Computed values

- nickel disilicide (NiSi2) [Fm-3m], Be replacing Si (BeSi), rich limits from the elemental reference phases or the onset of spontaneous vacancy formation, neglecting secondary compound phases: PBEsol on r²SCAN geometries (remark: not checked against measurements) solution energy (Ni-rich, Be from bulk Be) -1.10 eV, solution energy (Si-rich, Be from bulk Be) -0.42 eV
- indium monophosphide (InP) [F-43m], P vacancy at the P-core Lomer dislocation, Burgers vector 1/2⟨110⟩, line along ⟨110⟩, glide plane (001), core structure: 5/7 ring, one defect per 16.7 Å of line: r²SCAN (remark: this method missed its lab check in Si; includes the potential of a charged line, which depends on the cell; the crystal between the cell's cores is strongly sheared) binding energy to the dislocation (positive if they attract, Fermi level 0.37 eV above the valence band) 1.22 eV, binding energy to the dislocation (positive if they attract, Fermi level 0.61 eV above the valence band) 1.22 eV
- wet-chemical Si-Ge bond oxidation in SiGe (SiH3-GeH3 cluster) by aqueous H2O2 containing NH3, 3 more explicit waters, c(etchant) = 1 mol/L, etchant preassembled, oxidation in multiple steps: ωB97M-V/SMD//B3LYP-D4 (remark: this method missed its lab check) electronic energy of the reactant complex relative to the separated reactants -22.4 kJ/mol, electronic energy of the first transition state relative to the separated reactants (Si-O forms) 0.0 kJ/mol, electronic energy of the intermediate relative to the separated reactants (adduct) -9.2 kJ/mol, electronic energy of the second transition state relative to the separated reactants (Ge-O forms, Si-Ge breaks, O-O breaks and H transfer) 27.0 kJ/mol, electronic energy of the product complex relative to the separated reactants -455.3 kJ/mol
- clean NiSi(010) (Pnma setting, b the shortest axis), surface Si atom (bonded to 4 Ni and Si, and to B of the adsorbate; 0.1 Å below the adsorbate-free surface's top heavy atom) beside intact adsorbed BH3, surface concentration Γ = 0.89 nm⁻²: PBEsol ΔSCF on r²SCAN+rVV10 geometries (remark: its lab check passed, but had no case like this; the thin slab distorts; the surface is metastable, as it has a lower form) core-level Si 2p3/2 binding energy (from the Fermi level, calibrated to one measured line) 100.11 eV, core-level Si 2p3/2 binding-energy shift (relative to the substrate's own line) 0.34 eV